{"compound": "TiNbCN", "space_group": "R3m, rhombohedral", "system": "cell parameters taken from CrNbCN", "method": "DFT-r2SCAN", "density of states N(E) averaged over approximately EF ± 0.2 eV [states/eV per atom]": 0.341}